First-principles data

the study of a defect (r2SCAN, against HSE06's band edges) gives interstitial H in wurtzite GaN in P63mc a defect's formation energy in mid-gap, under the growth that favours it of 1.91 eV.